Computed values

a-GeAsTe (atomic ratio Ge:As:Te = 27:36:37) by r2SCAN+rVV10 (remark: a learned potential made the glass; this method failed its lab check; its conductivities tend to be low) -> 100 K thermal conductivity by the Allen-Feldman (AF) method 0.137 W/(m·K), 150 K thermal conductivity by the Allen-Feldman (AF) method 0.144 W/(m·K), 200 K thermal conductivity by the Allen-Feldman (AF) method 0.147 W/(m·K), 250 K thermal conductivity by the Allen-Feldman (AF) method 0.148 W/(m·K), 400 K thermal conductivity by the Allen-Feldman (AF) method 0.150 W/(m·K), 500 K thermal conductivity by the Allen-Feldman (AF) method 0.150 W/(m·K)
a-Al–Hf–O (28.1 at.% Al, 9.9 at.% Hf and 62 at.% O) by r2SCAN+rVV10 (remark: a learned potential made the glass) -> material density 5.211 g/cm3, elastic modulus 154.673 GPa, average cation coordination number 5.084, average bond distance 1.901 Å, formation energy per atom (E$_{form}$) -3.356 eV/atom